Computed values

rev-vdW-DF2 predicts that the Au_Al defect (next to 8 Al and 4 Ti) in r-Al₂Ti (1 out of 16) (remark: doubtful: it includes the strain energy of another functional's geometry) has a substitution energy of -0.37 eV.

r2SCAN predicts that the Co_Cu defect in η-carbide-type Cu₂OTi₄ (1 out of 8) has a density of states within about 0.4 eV of the Fermi level of 0.606 states/eV per atom, a spin polarisation near the Fermi level of -10.33 %, a net spin moment of the cell of 10 μB and a largest spin moment on one atom of 1.046 μB.

HSE06 gives trigonal ordered Cs₁.₅Rb₀.₅KSb (P3m1) a calculated band gap of 0.83 eV.

vdW-DF-cx gives a (001)-oriented cubic N₄OSr₈ surface (F-43m) (10.8 Å slab) a work function of 0.97 eV.

r2SCAN gives a (110)-oriented tetragonal Ir₃MgV₂ surface (P4/mmm) (9.9 Å slab) a density of states within about 0.2 eV of the Fermi level of 0.841 states/eV per atom.

PET-OMAD-S (machine-learned potential) predicts that the (110) surface of In2GeS (I-42d) (8.5 Å film) has a surface energy of 0.47 J/m².

r2SCAN predicts that tetragonal Ir₃Sc₂Y (P4/mmm) has a volume of 17.7 Å³ per atom.

PBEsol+DMFT predicts that the Bi_Nb defect (site 1 of 2) in trigonal MoNb₂S₈Zr (P3m1) (1 out of 6) has a largest lasting moment of a d shell in the paramagnet of 0.317 μB and a largest instantaneous moment of a d shell of 1.780 μB.

r2SCAN gives the neutral V_Cs defect in trigonal Cs₂F₆Mo (P-3m1) (cell size N_atoms = 27) a net spin moment of the cell of 5 μB and a largest spin moment on one atom of 1.030 μB.

PBEsol predicts that orthorhombic ordered Ba₁.₅Sr₀.₅IrO₄ (Amm2) (remark: doubtful: the cell and its end members may not have kept one structure) has an energy of mixing from Ba2IrO4 and Sr2IrO4 in the I4/mmm structure of 3.766 meV/atom.

PBEsol+SOC gives the (11-20) surface of Co4PdNi (P-6m2) (3.8 Å film) a surface energy of 2.57 J/m².

r2SCAN gives Cr substituting for Bi (site 1 of 2) in BiTaO4 (P-1) (1 in 4) a net spin moment of the cell of 3 μB.